{"compound": "Ca3Pt2Zn4", "space_group": "#12", "method": "DFT (r2SCAN)", "calculated E_g (with SOC) [eV]": 0.00}
{"compound": "C15H12CoN6O3", "space_group": "P-1", "method": "r2SCAN+rVV10", "hole eff. mass (9° from [1−1−1]) [m0]": 1.3, "hole eff. mass (15° from [1−11]) [m0]": 3.5, "hole eff. mass (13° from [110]) [m0]": 20}
{"compound": "CdInAlCl6", "space_group": "P312", "method": "r2SCAN+rVV10", "Al–Cl nearest-neighbor distance [Å]": 2.34, "Cd–Cl nearest-neighbor distance [Å]": 2.62, "In–Cl nearest-neighbor distance [Å]": 3.13}
{"compound": "CoCuP2Zr4", "space_group": "#6", "method": "DFT (r2SCAN)", "elastic stiffness constant C46 [GPa]": 10.3}
{"compound": "CuF4K", "space_group": "#14", "method": "DFT (r2SCAN)", "volume per atom [Å³/atom]": 14.9}
{"compound": "C3KO3", "space_group": "#70", "method": "DFT (r2SCAN)", "electron effective mass along the c axis [m0]": 3.8, "effective mass of electrons along the crystallographic a axis [m0]": 5.6, "effective electron mass in the b direction [m0]": 5.8}
{"compound": "Hf3NZn3", "space_group": "#227", "method": "DFT (r2SCAN)", "mean Bader atomic volume of hafnium [Å³]": 14.9, "mean Bader atomic volume of zinc [Å³]": 16.7, "mean Bader atomic volume of nitrogen [Å³]": 11.6}
{"compound": "C15H11NO2S6", "space_group": "#2", "method": "r2SCAN+rVV10", "average Bader charge of C [e]": 0.09, "average Bader charge of H [e]": 0.08, "average Bader charge of O [e]": -1.13, "average Bader charge of N [e]": -1.29, "average Bader charge of S [e]": 0.22}